formula & symmetry & system & functional & result \\
\hline
GaPd$_{2}$Sb & Pmn2$_{1}$ & (100) facet, 7.5 Å thick film & GGA-PBEsol & E$_{surf}$ 1.15 J/m² \\
GaInSe$_{2}$ & P-3m1 & 2D sheet, 1-layer-thick film & PBE+D3(BJ) & energy of cleavage 0.30 J/m² \\
AgPt$_{3}$ & Cmmm & at a (110) biaxial strain of +0.5% & BLYP & density of states N(E) averaged over approximately E$_{F}$ ± 0.4 eV 0.848 states/eV per atom \\
calcite-type GaBO$_{3}$ & - & neutral point defect V$_{\mathrm{Ga}}$, supercell of 40 atoms & GGA-PBEsol & total spin magnetic moment of the cell 3.001 μ_B; largest atomic spin magnetic moment 0.257 μ_B \\
CuZrSiAs & P4/nmm & (100) facet, 7.3 Å thick film & r²SCAN & density of states N(E) averaged over approximately E$_{F}$ ± 0.2 eV 0.480 states/eV per atom \\
WAs$_{2}$ & C2/m & (100) facet, 12.0 Å thick film & GGA-PBE & density of states N(E) averaged over approximately E$_{F}$ ± 0.2 eV 0.593 states/eV per atom \\
AgCu & P4/nmm & Cd substituting for Cu, 12.5% Cd & r²SCAN & a-axis lattice constant 2.883 Å; c lattice constant 7.199 Å; ⟨d⟩ from the doped site to its 12 NNs 2.786 Å; ΔV/V (per-atom volumes) 3.834 % \\
SnTiSr$_{2}$O$_{6}$ & I4/m & (100) facet, 8.4 Å thick film & r²SCAN & calculated bandgap 2.92 eV \\